1. WRe3STe7 (space group Pm): MACE-MPA-0 (machine-learned potential) (remark: doubtful: it includes the strain energy of another functional's geometry) formation energy from the elements -0.08 eV per atom
2. Sr3SnSe (space group P3m1): DFT-PBE formation energy from the elements -0.86 eV per atom